Calculated properties

Ge4P2BrCl, 2D form, +3% uniaxial strain in its plane, at right angles to a shortest lattice vector by DFT-LDA (remark: doubtful) -> directionally averaged hole effective mass (harmonic mean) 2.378 m_0